Simulation summary

tetragonal Mg4GaSn4 (I4/mmm); r2SCAN; absorption of a small sphere in water (400 to 700 nm) 5.7 μm²/μm³; absorption of a small sphere in water (700 to 1350 nm) 1.8 μm²/μm³
rhombohedral La3Y2 (R-3m); r2SCAN; absorption of a small sphere in water (400 to 700 nm) 16 μm²/μm³; absorption of a small sphere in water (700 to 1350 nm) 4.3 μm²/μm³
tetragonal CaRhGa (P4/nmm); r2SCAN; absorption of a small sphere in water (400 to 700 nm) 22 μm²/μm³; absorption of a small sphere in water (700 to 1350 nm) 5.3 μm²/μm³
monoclinic LaPdAuSn2 (P2_1/m); r2SCAN; absorption of a small sphere in water (400 to 700 nm) 19 μm²/μm³; absorption of a small sphere in water (700 to 1350 nm) 6.4 μm²/μm³
tetragonal Ca3Zn2In (P4/mmm); r2SCAN; absorption of a small sphere in water (400 to 700 nm) 28 μm²/μm³; absorption of a small sphere in water (700 to 1350 nm) 7.3 μm²/μm³
orthorhombic Sc6RhZn5 (Cmmm); r2SCAN; absorption of a small sphere in water (400 to 700 nm) 19 μm²/μm³; absorption of a small sphere in water (700 to 1350 nm) 7.8 μm²/μm³
orthorhombic ZrAgZnSn (Pmmm); r2SCAN; absorption of a small sphere in water (400 to 700 nm) 14 μm²/μm³; absorption of a small sphere in water (700 to 1350 nm) 6.3 μm²/μm³
tetragonal Hf2TaCo (P4/mmm); r2SCAN; absorption of a small sphere in water (400 to 700 nm) 15 μm²/μm³; absorption of a small sphere in water (700 to 1350 nm) 4.3 μm²/μm³